Computed values

Q: What does r2SCAN with HSE06 band edges give for a sulfur atom occupying an oxygen lattice site in hexagonal Li₂O₂ (remark: further charges may be stable)?
A: The unpaired electrons (charge +2) is 0.00, the unpaired electrons (charge +1) is 1 and the unpaired electrons (charge 0) is 0.00.

Task: estimate the DFT (r2SCAN) result for the (120) surface of CuSeO4 [P21/m] (ending in O over O).
Answer: surface energy 0.4 J/m2

Task: estimate the hybrid DFT (HSE06) result for a fluorine atom occupying a selenium lattice site in rhombohedral LaSrAsSe [R3m, rhombohedral].
Answer: transition level above valence band (+1/0) 1.35 eV and transition level below conduction band (+1/0) 0.02 eV

Task: estimate the r2SCAN+U result for monoclinic Mn₂As₂O₇ (110) [C2/m, monoclinic] (top layer 2 O, then Mn).
Answer: moment within spheres of topmost atoms (Mn) 4.12 μB

Q: What does DFT (r2SCAN) give for orthorhombic AgY₂Se (001) [Cmcm, orthorhombic] (top layer AgY2Se, then AgY2Se)?
A: The work function is 3.0 eV.

Task: estimate the r2SCAN with HSE06 band edges result for a vacancy on the sulfur sublattice in orthorhombic ZnY₂S₄ [Pnma, orthorhombic] (crystallographic site 8d, x/a = 0.17, y/b = 0.52, z/c = 0.25) (remark: further charges may be stable).
Answer: emission width at 300 K (hole capture at charge 0) 0.57 eV

Task: estimate the hybrid DFT (HSE06) result for tetragonal YCs₃F₆ (110) [I4/mmm, tetragonal] (top layer half a layer of Cs, then 2 F, from the bulk band edges).
Answer: ionization energy 7.3 eV

Q: What does DFT (r2SCAN) give for double perovskite InNaCs₂F₆ (100) (top layer half a layer of Cs, then F, from the bulk band edges)?
A: The ionization energy is 7.2 eV.

Task: estimate the DFT (r2SCAN) result for triclinic Zr₃Y₄O₁₂ (123̄) [P1, triclinic] (top layer Zr3Y4O12, then Zr3Y4O12, from the bulk band edges).
Answer: electron affinity 1.0 eV

Q: What does r2SCAN+rVV10 with HSE06 band edges give for MgCdTe2 [P-4m2]?
A: The p type limit above valence band is 0.11 eV and the n type limit below conduction band is 0.02 eV.

Q: What does hybrid DFT (HSE06) give for tetragonal Al₂InAg₃Se₆ (110) [I4̄, tetragonal] (top layer Se, then Ag₃Al₃Se₄, from the bulk band edges)?
A: The ionization energy is 6.3 eV.

Q: What does r2SCAN with HSE06 band edges give for Ta vacancy in AgTaS3 [Cmcm] (in the growth that favours it most) (remark: further charges may be stable)?
A: The formation energy with Fermi level at valence band top (charge +1) is 2.61 eV, the formation energy with Fermi level at valence band top (charge -1) is 2.84 eV, the formation energy with Fermi level at valence band top (charge -2) is 3.96 eV and the formation energy with Fermi level at valence band top (charge -3) is 4.41 eV.